CsDyZnSe3 (No. 63) was studied in r2SCAN+rVV10, where its effective mass of electrons equals 0.59 m_0.
Within r2SCAN+rVV10, Cs$_{2}$CaGeCl$_{6}$ (Fm$\bar{3}$m) is found to have an effective mass of electrons of 0.69 m_0.
SrCuInS$_{3}$ (P2$_{1}$/m) was studied in r²SCAN, where its effective mass of electrons equals 0.31 m_0.
ZnMnGa$_{4}$Se$_{8}$ (C2) was studied in r2SCAN+rVV10, where its effective mass of electrons equals 0.22 m_0.
Within r2SCAN+rVV10, ordered Na$_{0.5}$Li$_{0.5}$GaSe$_{2}$ (I$\bar{4}$) is found to have an effective mass of electrons of 0.28 m_0.
Cu2Mn3Cr(PO4)6 (P1) was studied in r2SCAN+U, where its effective mass of electrons equals 5.80 m_0.
C$_{16}$H$_{24}$N$_{2}$NiO$_{10}$S$_{2}$ (P$\bar{1}$) was studied in r2SCAN+rVV10, where its effective mass of electrons equals 34.00 m_0.
Within r2SCAN+rVV10, Sr$_{3}$TaP$_{3}$O (Pnma) is found to have an effective mass of electrons of 0.85 m_0.
La3WO7 (P21/m) was studied in r2SCAN+U, where its effective mass of electrons equals 2.20 m_0.
Within r2SCAN+rVV10, Sr$_{6}$PN$_{2}$I$_{3}$ (C2/m) is found to have an effective mass of electrons of 0.55 m_0.
Ca2La2CuTi3O12 (P4/mmm) was studied in r²SCAN, where its effective mass of electrons equals 0.65 m_0.
CuMgMn$_{4}$O$_{8}$ (P1) was studied in r2SCAN+U, where its effective mass of electrons equals 0.88 m_0.
Within r2SCAN+rVV10, C16H11NO (P-1) is found to have an effective mass of electrons of 2.10 m_0.
K2Cr2USe6 (C2/m) was studied in r2SCAN+rVV10, where its effective mass of electrons equals 1.10 m_0.
Within r2SCAN+U, NaCrSi2O6 (C2/c) is found to have an effective mass of electrons of 3.20 m_0.
Within r2SCAN+rVV10, gamma-(NH$_{4}$)$_{2}$SiF$_{6}$ is found to have an effective mass of electrons of 0.55 m_0.
Within r²SCAN, LaNb2O6Cl (Pnma) is found to have an effective mass of electrons of 0.96 m_0.
C$_{15}$H$_{18}$ClNO$_{2}$ (P$\bar{1}$) was studied in r2SCAN+rVV10, where its effective mass of electrons equals 5.70 m_0.
C19H12BrN3O2 (P-1) was studied in r2SCAN+rVV10, where its effective mass of electrons equals 43.00 m_0.
C7H5ClN2O3 (P21/c) was studied in r2SCAN+rVV10, where its effective mass of electrons equals 22.00 m_0.
Within r2SCAN+rVV10, K2Na2HgP2 (R-3m) is found to have an effective mass of electrons of 0.65 m_0.
Within r2SCAN+rVV10, ordered ZnI$_{0.5}$Br$_{1.5}$ (Pmm2) is found to have an effective mass of electrons of 0.30 m_0.
Sr4GeP4 (P-43n) was studied in r2SCAN+rVV10, where its effective mass of electrons equals 1.20 m_0.
Within r²SCAN, LiRa$_{2}$AtO$_{6}$ (Fm$\bar{3}$m) is found to have an effective mass of electrons of 0.54 m_0.
Within r²SCAN, ordered Mg$_{0.5}$Cd$_{0.5}$PuO$_{4}$ (Cmmm) is found to have an effective mass of electrons of 4.90 m_0.
Ga$_{2}$SbS$_{4}$ (I4/m) was studied in r2SCAN+rVV10, where its effective mass of electrons equals 8.40 m_0.
Within r2SCAN+rVV10, NaAsBr$_{4}$ (C2/c) is found to have an effective mass of electrons of 1.40 m_0.
Within r²SCAN, K$_{5}$Nb(CN)$_{8}$ (I$\bar{4}$) is found to have an effective mass of electrons of 3.00 m_0.
Within r²SCAN, LaGaOS2 (Pbcm) is found to have an effective mass of electrons of 0.96 m_0.
EuPdF6 (R-3) was studied in r²SCAN, where its effective mass of electrons equals 3.20 m_0.
Mn2UNpO8 (Cmmm) was studied in r2SCAN+U, where its effective mass of electrons equals 3.00 m_0.
BaAlOsO$_{6}$ (P312) was studied in r²SCAN, where its effective mass of electrons equals 9.60 m_0.